DFT results

crystal; system; theory; remark; E_kin,slab(t = 16.2 fs) [eV]; E_kin,slab(t = 18.8 fs) [eV]; E_kin,slab(t = 25.7 fs) [eV]; E_kin,slab(t = 28.4 fs) [eV]; E_kin,slab(t = 31.1 fs) [eV]; E_kin,slab(t = 36.2 fs) [eV]
clean W(100); one impact of a neutral 15 eV He atom, incident along the normal, on a line that passes 1.65 Å from W at the top and 1.80 Å from W at the top, slab at 0 K, depths below the host's highest atom, negative above it; r2SCAN molecular dynamics; one trajectory, not a mean; 0.35; 0.95; 1.53; 1.49; 1.42; 1.22